Sc2AuZn3 (Pmm2) was studied in r²SCAN, where its ε1 at 633 nm equals -6.2 and its imaginary part of the dielectric function at 633 nm equals 14.
La4SiTeSe2 (#10) was studied in r2SCAN+rVV10, where its La 5d projected DOS at the Fermi level (states/eV per La atom) equals 0.59, its La 4f projected DOS at the Fermi level (states/eV per La atom) equals 0.098, its Si 3p projected DOS at the Fermi level (states/eV per Si atom) equals 0.13, its Te 5s projected DOS at the Fermi level (states/eV per Te atom) equals 0.001, its Te 5p projected DOS at the Fermi level (states/eV per Te atom) equals 0.059 and its Se 4p projected DOS at the Fermi level (states/eV per Se atom) equals 0.056.
MgGeB2O6 (#15) was studied in r²SCAN, where its n(O 2p) per atom summed over filled states equals 5.0 and its occupied O 2p band center relative to the valence band maximum equals -3.53 eV.
RbTlAg2Cl6 (#146) was studied in r2SCAN+rVV10, where its energy spacing of the two uppermost valence bands equals 0.00 eV.
TiMnB (#189) was studied in r²SCAN, where its average QTAIM charge of Ti equals 1.43 e, its average QTAIM charge of Mn equals 0.03 e and its average QTAIM charge of B equals -1.46 e.
Ca2Ga6Al (P-3m1) was studied in r²SCAN, where its Ca 3d projected DOS at the Fermi level (states/eV per Ca atom) equals 0.31, its Ga 4s projected DOS at the Fermi level (states/eV per Ga atom) equals 0.067, its Ga 4p projected DOS at the Fermi level (states/eV per Ga atom) equals 0.27 and its Al 3p projected DOS at the Fermi level (states/eV per Al atom) equals 0.13.
Within r²SCAN, FrAgGeO3 (#12) is found to have a conduction-band effective mass at 11° from the normal to the (001) plane of 0.42 m0, a me*[010] of 0.58 m0 and an electron mass 11° off the a-axis of 0.74 m0.
Hf3Zr3TaN8 (#166) was studied in r²SCAN, where its n(N 2p) per atom summed over filled states equals 4.1 and its occupied N 2p band centre relative to EF equals -5.12 eV.
Within r2SCAN + spin-orbit coupling, Fr4TeSe (#123) is found to have a VB spin splitting of 0.00 meV, a spin-splitting parameter α of the valence band of 0.00 eV Å, a spin-splitting energy ΔE (CB) of 0.00 meV and a spin-splitting coefficient α for conduction electrons of 0.00 eV Å.
TiNbMo6 (#38) was studied in r²SCAN, where its Ti 3d projected DOS at the Fermi level (states/eV per Ti atom) equals 0.51, its Nb 4d projected DOS at the Fermi level (states/eV per Nb atom) equals 0.36 and its Mo 4d projected DOS at the Fermi level (states/eV per Mo atom) equals 0.45.
Sr3Pd2Au2Ge4 (#71) was studied in r²SCAN, where its formation energy per atom equals -0.75 eV atom⁻¹.
Within r2SCAN+rVV10, BaYAgTe3 (#12) is found to have a closest Ag–Te contact distance of 2.85 Å, a closest Y–Te contact distance of 3.06 Å and a closest Ba–Te contact distance of 3.38 Å.
Within r²SCAN, ScPd6Sn2 (#12) is found to have an average QTAIM charge of Sc of 1.61 e, an average QTAIM charge of Pd of -0.46 e and an average QTAIM charge of Sn of 0.56 e.
Within r²SCAN, La3CmO4Cl4 (#25) is found to have a minimum Cm–O interatomic distance of 2.32 Å, a closest La–O contact distance of 2.38 Å, a closest La–Cl contact distance of 3.15 Å and a minimum Cm–Cl interatomic distance of 3.16 Å.
Within r2SCAN+U+rVV10, Li2MnI4 (#121) is found to have a closest Mn–I contact distance of 2.72 Å and a closest Li–I contact distance of 2.79 Å.
AgMg2GaTe4 (I-42m) was studied in r2SCAN + spin-orbit coupling, where its valence-band split-off energy equals 0.68 eV, its VB spin splitting equals 5 meV, its spin-splitting parameter α of the valence band equals 0.22 eV Å, its spin-splitting energy ΔE (CB) equals 0.00 meV and its spin-splitting coefficient α for conduction electrons equals 0.06 eV Å.